Computed values

| Crystal | Symmetry | System | Method | Surface energy σ [J/m²] |
|---|---|---|---|---|
| (110)-oriented Co2 Cu1 Pt2 surface | Imm2 | 6.4 Å thin film | PET-OMat-S (machine-learned potential) | 1.7 |